Calculated properties

monoclinic Al3Ru8Ti5 (space group P2/m), neutral ruthenium-on-titanium antisite defect (RuTi) (next to 1 Al, 8 Ru and 5 Ti), relative to the pure elements, supercell of 32 atoms
functional: optB88-vdW
remark: doubtful: it includes the strain energy of another functional's geometry
formation energy: 2.6 eV

rhombohedral In2Ti2N (space group R-3m), neutral nitrogen self-interstitial (N_i), relative to the pure elements, supercell of 35 atoms
functional: BEEF-vdW
remark: doubtful: it includes the strain energy of another functional's geometry
formation energy: 0.6 eV

Mo2SSe2Te (space group P3m1), neutral Te vacancy, 24-atom cell, from the pure elements
functional: SevenNet-0 (machine-learned potential)
remark: doubtful: it includes the strain energy of another functional's geometry
formation energy: 1.4 eV

monoclinic In4Au3 (space group C2/m), neutral vacant gold site (VAu) (next to 1 Au and 7 In), 28-atom supercell, Au-rich conditions
functional: DFT (PBEsol)
formation energy: 1.2 eV